Relaxed structures from a DFT study of the reaction Pb (adatom) + As (top layer) → Pb (top layer) + As (adatom) (incorporation of an adatom) on clean Si(001)-2×1, with its top layer of As

They can include metastable forms and reference structures, such as a clean host or a free molecule. Learned potentials proposed many of the starting structures, and made any amorphous part.

A slab (As16H32PbSi96), relaxed in r2SCAN+rVV10 with the first 64 atoms held:
145
Lattice="15.3748 0 0 0 15.3748 0 0 0 25" pbc="T T F"
H 1.922 0.789 6
H 5.766 0.789 6
H 9.609 0.789 6
H 13.453 0.789 6
H 1.922 3.055 6
H 5.766 3.055 6
H 9.609 3.055 6
H 13.453 3.055 6
H 1.922 4.633 6
H 5.766 4.633 6
H 9.609 4.633 6
H 13.453 4.633 6
H 1.922 6.899 6
H 5.766 6.899 6
H 9.609 6.899 6
H 13.453 6.899 6
H 1.922 8.476 6
H 5.766 8.476 6
H 9.609 8.476 6
H 13.453 8.476 6
H 1.922 10.742 6
H 5.766 10.742 6
H 9.609 10.742 6
H 13.453 10.742 6
H 1.922 12.32 6
H 5.766 12.32 6
H 9.609 12.32 6
H 13.453 12.32 6
H 1.922 14.586 6
H 5.766 14.586 6
H 9.609 14.586 6
H 13.453 14.586 6
Si 1.922 1.922 6.968
Si 5.766 1.922 6.968
Si 9.609 1.922 6.968
Si 13.453 1.922 6.968
Si 1.922 5.766 6.968
Si 5.766 5.766 6.968
Si 9.609 5.766 6.968
Si 13.453 5.766 6.968
Si 1.922 9.609 6.968
Si 5.766 9.609 6.968
Si 9.609 9.609 6.968
Si 13.453 9.609 6.968
Si 1.922 13.453 6.968
Si 5.766 13.453 6.968
Si 9.609 13.453 6.968
Si 13.453 13.453 6.968
Si 0 1.922 8.327
Si 3.844 1.922 8.327
Si 7.687 1.922 8.327
Si 11.531 1.922 8.327
Si 0 5.766 8.327
Si 3.844 5.766 8.327
Si 7.687 5.766 8.327
Si 11.531 5.766 8.327
Si 0 9.609 8.327
Si 3.844 9.609 8.327
Si 7.687 9.609 8.327
Si 11.531 9.609 8.327
Si 0 13.453 8.327
Si 3.844 13.453 8.327
Si 7.687 13.453 8.327
Si 11.531 13.453 8.327
Si 3.914 0.008 9.694
Si 7.658 0.003 9.69
Si 3.909 3.847 9.698
Si 7.651 3.848 9.698
Si 11.581 3.841 9.679
Si 15.341 3.834 9.664
Si 3.856 7.699 9.667
Si 7.633 7.684 9.696
Si 11.526 7.678 9.713
Si 15.305 7.693 9.669
Si 3.885 11.536 9.68
Si 7.647 11.529 9.69
Si 11.568 11.527 9.683
Si 15.334 11.532 9.677
Si 11.591 15.372 9.674
Si 15.36 15.368 9.671
Si 1.945 -0.001 10.932
Si 1.923 3.828 10.916
Si 9.623 3.815 10.945
Si 1.888 7.703 10.916
Si 1.921 11.535 10.928
Si 9.612 11.479 10.948
Si 9.633 15.353 10.929
Si 9.558 7.657 11.019
Si 13.473 3.816 11.123
Si 13.436 7.682 11.139
Si 5.723 7.786 11.116
Si 13.456 11.518 11.133
Si 5.757 11.561 11.147
Si 13.484 15.337 11.115
Si 5.796 0.047 11.184
Si 5.791 3.886 11.2
Si 1.961 1.919 12.229
Si 9.676 1.891 12.241
Si 1.778 5.763 12.17
Si 1.901 9.616 12.224
Si 9.633 13.423 12.215
Si 1.938 13.454 12.229
Si 9.658 5.696 12.311
Si 9.567 9.586 12.311
Si 13.524 1.871 12.506
Si 13.464 5.738 12.518
Si 5.547 5.897 12.493
Si 13.437 9.609 12.549
Si 5.834 1.972 12.646
Si 5.758 9.671 12.585
Si 13.473 13.431 12.551
Si 5.779 13.48 12.571
Si 11.482 1.827 13.696
Si 0.198 1.906 13.725
Si 0.107 5.757 13.744
Si 3.49 5.768 13.671
Si 0.143 9.617 13.728
Si 3.65 9.613 13.734
Si 11.387 13.401 13.729
Si 0.182 13.45 13.737
Si 3.685 13.456 13.75
Si 7.886 13.469 13.727
Si 3.697 1.938 13.766
Si 7.986 1.868 13.822
Si 11.469 5.706 13.759
Si 11.375 9.542 13.763
Si 7.804 9.669 13.828
Si 8.277 5.288 14.146
As 6.281 6.096 14.75
As 3.131 7.675 15.138
As 3.208 0.003 15.178
As 11.313 3.705 15.177
As 0.593 3.83 15.155
As 3.15 3.877 15.155
As 11.195 7.613 15.205
As 0.583 7.694 15.153
As 0.632 11.531 15.165
As 3.189 11.528 15.169
As 10.901 11.498 15.172
As 8.339 11.607 15.168
As 8.402 15.316 15.186
As 10.965 15.319 15.159
As 0.651 15.373 15.167
As 8.836 3.501 15.497
Pb 8.37 7.89 15.86

A slab (As16H32PbSi96), relaxed in r2SCAN+rVV10 with the first 64 atoms held:
145
Lattice="15.3748 0 0 0 15.3748 0 0 0 25" pbc="T T F"
H 1.922 0.789 6
H 5.766 0.789 6
H 9.609 0.789 6
H 13.453 0.789 6
H 1.922 3.055 6
H 5.766 3.055 6
H 9.609 3.055 6
H 13.453 3.055 6
H 1.922 4.633 6
H 5.766 4.633 6
H 9.609 4.633 6
H 13.453 4.633 6
H 1.922 6.899 6
H 5.766 6.899 6
H 9.609 6.899 6
H 13.453 6.899 6
H 1.922 8.476 6
H 5.766 8.476 6
H 9.609 8.476 6
H 13.453 8.476 6
H 1.922 10.742 6
H 5.766 10.742 6
H 9.609 10.742 6
H 13.453 10.742 6
H 1.922 12.32 6
H 5.766 12.32 6
H 9.609 12.32 6
H 13.453 12.32 6
H 1.922 14.586 6
H 5.766 14.586 6
H 9.609 14.586 6
H 13.453 14.586 6
Si 1.922 1.922 6.968
Si 5.766 1.922 6.968
Si 9.609 1.922 6.968
Si 13.453 1.922 6.968
Si 1.922 5.766 6.968
Si 5.766 5.766 6.968
Si 9.609 5.766 6.968
Si 13.453 5.766 6.968
Si 1.922 9.609 6.968
Si 5.766 9.609 6.968
Si 9.609 9.609 6.968
Si 13.453 9.609 6.968
Si 1.922 13.453 6.968
Si 5.766 13.453 6.968
Si 9.609 13.453 6.968
Si 13.453 13.453 6.968
Si 0 1.922 8.327
Si 3.844 1.922 8.327
Si 7.687 1.922 8.327
Si 11.531 1.922 8.327
Si 0 5.766 8.327
Si 3.844 5.766 8.327
Si 7.687 5.766 8.327
Si 11.531 5.766 8.327
Si 0 9.609 8.327
Si 3.844 9.609 8.327
Si 7.687 9.609 8.327
Si 11.531 9.609 8.327
Si 0 13.453 8.327
Si 3.844 13.453 8.327
Si 7.687 13.453 8.327
Si 11.531 13.453 8.327
Si 7.638 -0.001 9.681
Si 11.546 0.013 9.704
Si 15.319 0 9.681
Si 3.888 3.838 9.685
Si 7.651 3.845 9.691
Si 11.556 3.838 9.703
Si 15.334 3.841 9.678
Si 3.89 7.691 9.678
Si 7.656 7.688 9.686
Si 11.594 7.694 9.677
Si 15.342 7.687 9.682
Si 3.892 11.533 9.681
Si 7.655 11.529 9.689
Si 11.578 11.528 9.682
Si 15.344 11.532 9.674
Si 3.862 15.367 9.668
Si 1.922 3.841 10.934
Si 1.931 7.683 10.934
Si 9.636 7.734 10.922
Si 1.929 11.526 10.93
Si 9.621 11.514 10.945
Si 1.908 15.367 10.933
Si 9.573 0.046 10.983
Si 9.591 3.885 10.991
Si 13.458 3.84 11.14
Si 5.766 7.697 11.138
Si 13.47 7.693 11.149
Si 5.769 11.522 11.146
Si 13.471 11.529 11.126
Si 5.739 15.327 11.11
Si 5.772 3.828 11.15
Si 13.442 15.372 11.151
Si 1.899 1.915 12.225
Si 1.937 5.76 12.234
Si 1.932 9.605 12.229
Si 1.931 13.445 12.229
Si 9.628 13.452 12.215
Si 9.536 1.977 12.338
Si 9.668 5.846 12.251
Si 9.611 9.609 12.289
Si 5.71 1.854 12.509
Si 5.749 5.764 12.535
Si 13.485 5.756 12.547
Si 13.473 13.439 12.549
Si 13.451 1.923 12.562
Si 5.787 9.616 12.569
Si 13.47 9.627 12.551
Si 5.777 13.437 12.569
Si 3.655 1.897 13.732
Si 0.184 5.761 13.743
Si 3.689 5.76 13.749
Si 7.829 6.062 13.652
Si 0.179 9.606 13.737
Si 3.689 9.605 13.733
Si 0.179 13.443 13.74
Si 3.681 13.443 13.745
Si 7.89 13.397 13.736
Si 11.39 13.422 13.718
Si 0.161 1.92 13.754
Si 11.367 1.916 13.769
Si 11.441 5.838 13.775
Si 7.84 9.594 13.799
Si 11.413 9.582 13.759
Si 7.692 1.667 13.863
As 8.413 4.121 14.814
As 0.643 3.842 15.17
As 3.226 3.825 15.162
As 10.973 3.88 15.18
As 0.65 7.685 15.168
As 3.212 7.686 15.165
As 0.652 11.524 15.169
As 3.209 11.521 15.167
As 8.348 11.527 15.165
As 10.911 11.522 15.164
As 8.437 15.217 15.224
As 10.975 15.324 15.166
As 0.635 15.364 15.171
As 3.195 15.365 15.171
As 11.29 7.714 15.252
As 6.567 2.976 15.548
Pb 8.444 7.728 15.791

A slab (As16H32PbSi96), relaxed in r2SCAN+rVV10 with the first 64 atoms held:
145
Lattice="15.3748 0 0 0 15.3748 0 0 0 25" pbc="T T F"
H 1.922 0.789 6
H 5.766 0.789 6
H 9.609 0.789 6
H 13.453 0.789 6
H 1.922 3.055 6
H 5.766 3.055 6
H 9.609 3.055 6
H 13.453 3.055 6
H 1.922 4.633 6
H 5.766 4.633 6
H 9.609 4.633 6
H 13.453 4.633 6
H 1.922 6.899 6
H 5.766 6.899 6
H 9.609 6.899 6
H 13.453 6.899 6
H 1.922 8.476 6
H 5.766 8.476 6
H 9.609 8.476 6
H 13.453 8.476 6
H 1.922 10.742 6
H 5.766 10.742 6
H 9.609 10.742 6
H 13.453 10.742 6
H 1.922 12.32 6
H 5.766 12.32 6
H 9.609 12.32 6
H 13.453 12.32 6
H 1.922 14.586 6
H 5.766 14.586 6
H 9.609 14.586 6
H 13.453 14.586 6
Si 1.922 1.922 6.968
Si 5.766 1.922 6.968
Si 9.609 1.922 6.968
Si 13.453 1.922 6.968
Si 1.922 5.766 6.968
Si 5.766 5.766 6.968
Si 9.609 5.766 6.968
Si 13.453 5.766 6.968
Si 1.922 9.609 6.968
Si 5.766 9.609 6.968
Si 9.609 9.609 6.968
Si 13.453 9.609 6.968
Si 1.922 13.453 6.968
Si 5.766 13.453 6.968
Si 9.609 13.453 6.968
Si 13.453 13.453 6.968
Si 0 1.922 8.327
Si 3.844 1.922 8.327
Si 7.687 1.922 8.327
Si 11.531 1.922 8.327
Si 0 5.766 8.327
Si 3.844 5.766 8.327
Si 7.687 5.766 8.327
Si 11.531 5.766 8.327
Si 0 9.609 8.327
Si 3.844 9.609 8.327
Si 7.687 9.609 8.327
Si 11.531 9.609 8.327
Si 0 13.453 8.327
Si 3.844 13.453 8.327
Si 7.687 13.453 8.327
Si 11.531 13.453 8.327
Si 0.003 7.705 9.649
Si 7.642 0.001 9.687
Si 11.567 0.003 9.689
Si 15.313 0.007 9.693
Si 3.873 3.837 9.671
Si 7.633 3.837 9.681
Si 11.559 3.843 9.687
Si 15.328 3.837 9.679
Si 3.914 7.688 9.687
Si 7.668 7.685 9.705
Si 11.558 7.688 9.696
Si 3.884 11.536 9.672
Si 7.66 11.521 9.698
Si 11.566 11.525 9.694
Si 15.337 11.534 9.679
Si 3.872 15.373 9.677
Si 1.909 0.006 10.932
Si 1.914 3.846 10.929
Si 9.591 3.81 10.942
Si 1.946 7.696 10.926
Si 1.924 11.542 10.928
Si 9.608 15.369 10.948
Si 9.615 7.634 11.015
Si 9.621 11.465 10.987
Si 5.74 3.823 11.127
Si 13.448 3.849 11.135
Si 13.504 7.762 11.061
Si 5.754 11.531 11.13
Si 13.46 11.564 11.14
Si 5.746 15.359 11.135
Si 13.43 0.039 11.176
Si 5.785 7.68 11.169
Si 1.893 1.928 12.229
Si 1.936 5.773 12.218
Si 1.939 9.619 12.22
Si 9.607 13.429 12.221
Si 1.918 13.461 12.229
Si 9.585 1.91 12.274
Si 9.536 5.671 12.31
Si 13.571 5.853 12.404
Si 9.587 9.542 12.36
Si 5.721 1.896 12.541
Si 5.77 5.718 12.546
Si 13.504 9.641 12.544
Si 13.399 1.966 12.624
Si 5.778 9.637 12.553
Si 5.758 13.445 12.554
Si 13.454 13.476 12.57
Si 11.512 5.953 13.494
Si 7.785 1.841 13.738
Si 3.646 1.923 13.739
Si 0.186 5.794 13.725
Si 3.685 5.759 13.726
Si 0.2 9.626 13.74
Si 3.69 9.622 13.726
Si 7.851 13.45 13.729
Si 0.17 13.465 13.747
Si 3.67 13.46 13.741
Si 11.357 13.455 13.734
Si 0.145 1.938 13.75
Si 7.768 5.665 13.829
Si 7.781 9.628 13.838
Si 11.457 9.7 13.787
Si 11.288 1.922 13.861
As 10.837 7.649 14.988
As 3.225 7.693 15.146
As 0.632 0.012 15.175
As 3.189 0.006 15.17
As 8.006 3.696 15.224
As 0.622 3.87 15.161
As 3.186 3.851 15.161
As 0.663 7.7 15.162
As 0.651 11.542 15.173
As 3.207 11.536 15.164
As 8.32 11.583 15.171
As 10.891 11.577 15.196
As 8.283 15.329 15.167
As 10.845 15.319 15.196
As 10.43 3.326 15.748
As 11.928 5.35 15.7
Pb 8.062 7.634 15.721

A slab (As16H32PbSi96), relaxed in r2SCAN+rVV10 with the first 64 atoms held:
145
Lattice="15.3748 0 0 0 15.3748 0 0 0 25" pbc="T T F"
H 1.922 0.789 6
H 5.766 0.789 6
H 9.609 0.789 6
H 13.453 0.789 6
H 1.922 3.055 6
H 5.766 3.055 6
H 9.609 3.055 6
H 13.453 3.055 6
H 1.922 4.633 6
H 5.766 4.633 6
H 9.609 4.633 6
H 13.453 4.633 6
H 1.922 6.899 6
H 5.766 6.899 6
H 9.609 6.899 6
H 13.453 6.899 6
H 1.922 8.476 6
H 5.766 8.476 6
H 9.609 8.476 6
H 13.453 8.476 6
H 1.922 10.742 6
H 5.766 10.742 6
H 9.609 10.742 6
H 13.453 10.742 6
H 1.922 12.32 6
H 5.766 12.32 6
H 9.609 12.32 6
H 13.453 12.32 6
H 1.922 14.586 6
H 5.766 14.586 6
H 9.609 14.586 6
H 13.453 14.586 6
Si 1.922 1.922 6.968
Si 5.766 1.922 6.968
Si 9.609 1.922 6.968
Si 13.453 1.922 6.968
Si 1.922 5.766 6.968
Si 5.766 5.766 6.968
Si 9.609 5.766 6.968
Si 13.453 5.766 6.968
Si 1.922 9.609 6.968
Si 5.766 9.609 6.968
Si 9.609 9.609 6.968
Si 13.453 9.609 6.968
Si 1.922 13.453 6.968
Si 5.766 13.453 6.968
Si 9.609 13.453 6.968
Si 13.453 13.453 6.968
Si 0 1.922 8.327
Si 3.844 1.922 8.327
Si 7.687 1.922 8.327
Si 11.531 1.922 8.327
Si 0 5.766 8.327
Si 3.844 5.766 8.327
Si 7.687 5.766 8.327
Si 11.531 5.766 8.327
Si 0 9.609 8.327
Si 3.844 9.609 8.327
Si 7.687 9.609 8.327
Si 11.531 9.609 8.327
Si 0 13.453 8.327
Si 3.844 13.453 8.327
Si 7.687 13.453 8.327
Si 11.531 13.453 8.327
Si 3.887 0 9.681
Si 7.647 0 9.682
Si 11.581 0 9.679
Si 15.334 0 9.683
Si 3.88 3.839 9.676
Si 7.643 3.843 9.681
Si 11.574 3.844 9.681
Si 15.336 3.841 9.677
Si 3.896 7.687 9.694
Si 7.65 7.687 9.698
Si 11.556 7.687 9.703
Si 15.327 7.687 9.688
Si 3.88 11.535 9.676
Si 7.643 11.532 9.681
Si 11.574 11.53 9.681
Si 15.336 11.534 9.677
Si 1.924 0 10.932
Si 9.618 0 10.923
Si 1.921 3.842 10.932
Si 9.61 3.857 10.93
Si 1.922 7.687 10.933
Si 1.921 11.533 10.932
Si 9.609 11.517 10.929
Si 9.598 7.687 10.989
Si 5.764 0 11.146
Si 13.457 0 11.149
Si 5.754 3.831 11.134
Si 13.461 3.833 11.137
Si 5.754 11.544 11.134
Si 13.461 11.541 11.137
Si 5.779 7.687 11.176
Si 13.444 7.687 11.161
Si 1.925 1.921 12.229
Si 9.62 1.925 12.214
Si 1.919 5.764 12.227
Si 1.919 9.611 12.227
Si 1.925 13.454 12.229
Si 9.62 13.45 12.214
Si 9.586 5.751 12.286
Si 9.586 9.624 12.286
Si 5.768 1.917 12.562
Si 13.459 1.92 12.565
Si 5.76 5.728 12.562
Si 13.467 5.743 12.557
Si 5.76 9.646 12.562
Si 13.466 9.631 12.557
Si 5.768 13.458 12.562
Si 13.459 13.455 12.565
Si 0.175 1.921 13.743
Si 3.676 1.92 13.743
Si 7.869 1.886 13.728
Si 11.365 1.918 13.739
Si 0.174 5.76 13.746
Si 3.672 5.755 13.737
Si 0.174 9.615 13.746
Si 3.672 9.619 13.737
Si 0.175 13.454 13.743
Si 3.677 13.455 13.743
Si 7.869 13.49 13.727
Si 11.365 13.456 13.739
Si 7.808 5.607 13.793
Si 11.389 5.663 13.752
Si 11.388 9.711 13.752
Si 7.808 9.768 13.792
As 11.088 7.687 15.048
As 0.645 0 15.172
As 3.203 0 15.171
As 8.334 0 15.156
As 10.893 0 15.164
As 8.327 3.732 15.203
As 0.645 3.84 15.174
As 3.201 3.841 15.171
As 10.886 3.798 15.219
As 0.648 7.688 15.17
As 3.21 7.687 15.158
As 0.645 11.535 15.174
As 3.201 11.533 15.171
As 8.327 11.644 15.202
As 10.885 11.576 15.22
Pb 8.11 7.688 15.495
As 10.202 7.685 17.185
